DFT results

Li2SSe2Si (Cmc2_1, No. 36); r2SCAN; rigidity modulus 15 GPa; E-modulus 40 GPa
InPS4 (I-4, No. 82); r2SCAN; rigidity modulus 13 GPa; E-modulus 33 GPa
CoPt (P6_3/mmc, No. 194); r2SCAN; rigidity modulus 88 GPa; E-modulus 233 GPa [lab value: CoPt (phase not stated): Young's modulus 196.13 GPa (tempered after quenching, partly ordered)]
Ga2IrZr6 (P-62m, No. 189); r2SCAN; rigidity modulus 54 GPa; E-modulus 140 GPa
CoFe2Si3 (Cmmm, No. 65); r2SCAN; rigidity modulus 99 GPa; E-modulus 262 GPa
Ti14Nb5O4N17 (P-1); r2SCAN; rigidity modulus 153 GPa; E-modulus 382 GPa
Cu23Y6 (Fm-3m, No. 225); r2SCAN; rigidity modulus 38 GPa; E-modulus 102 GPa
Cu8Y (R-3m, No. 166); r2SCAN; rigidity modulus 43 GPa; E-modulus 116 GPa
B2GeOs5Ta2 (P4/mbm, No. 127); PBEsol; rigidity modulus 168 GPa; E-modulus 432 GPa
PbZnTeO6 (P321); r2SCAN; rigidity modulus 62 GPa; E-modulus 165 GPa
O5Sn3Ti (Pmc2_1, No. 26); r2SCAN; rigidity modulus 34 GPa; E-modulus 80 GPa
IrO6P2 (C2/c, No. 15); r2SCAN+rVV10; rigidity modulus 29 GPa; E-modulus 74 GPa
Nb9O16Rb4 (Cm, No. 8); r2SCAN; rigidity modulus 64 GPa; E-modulus 163 GPa
As17Ni20Te8 (P-3m1, No. 164); r2SCAN; rigidity modulus 26 GPa; E-modulus 70 GPa
MoNi3 (Pmmn, No. 59); r2SCAN; rigidity modulus 98 GPa; E-modulus 260 GPa
O5Sc4 (I4/m, No. 87); r2SCAN; rigidity modulus 104 GPa; E-modulus 259 GPa
Bi2Te4Tl (R-3m, No. 166); r2SCAN+rVV10; rigidity modulus 6 GPa; E-modulus 17 GPa
La2WO6 (I41/acd); r2SCAN; rigidity modulus 48 GPa; E-modulus 124 GPa
STe (P3_121, No. 152); r2SCAN+rVV10; rigidity modulus 11 GPa; E-modulus 28 GPa
Cs2F5Lu (Cmcm, No. 63); r2SCAN; rigidity modulus 10 GPa; E-modulus 28 GPa
F48LaV15 (P-1, No. 2); r2SCAN+U; rigidity modulus 32 GPa; E-modulus 69 GPa
Bi3ClO4 (I23, No. 197); r2SCAN; rigidity modulus 22 GPa; E-modulus 56 GPa
HfPZr2 (P4_2/n, No. 86); r2SCAN; rigidity modulus 72 GPa; E-modulus 184 GPa
ScHfZrCo3Si3 (Pna21); r2SCAN; rigidity modulus 94 GPa; E-modulus 235 GPa
ordered aeschynite-type FeO6WY; r2SCAN+U; rigidity modulus 90 GPa; E-modulus 232 GPa
Br2Cl4KPbRbSn (P-1, No. 2); r2SCAN+rVV10; rigidity modulus 7 GPa; E-modulus 18 GPa
FePt8 (I4/mmm, No. 139); r2SCAN; rigidity modulus 87 GPa; E-modulus 235 GPa
AuNNi3 (Cmcm, No. 63); r2SCAN; rigidity modulus 59 GPa; E-modulus 160 GPa
Ti3Cu2ZnGa6 (Cmmm); r2SCAN+rVV10; rigidity modulus 81 GPa; E-modulus 202 GPa
Bi4Pt3 (P-3m1, No. 164); r2SCAN+D4; rigidity modulus 22.8 GPa; E-modulus 62.5 GPa
CsN4Zr3 (P6_3/mmc, No. 194); r2SCAN+rVV10; rigidity modulus 88 GPa; E-modulus 223 GPa
AgZnZr2 (Fm-3m, No. 225); r2SCAN; rigidity modulus 21 GPa; E-modulus 60 GPa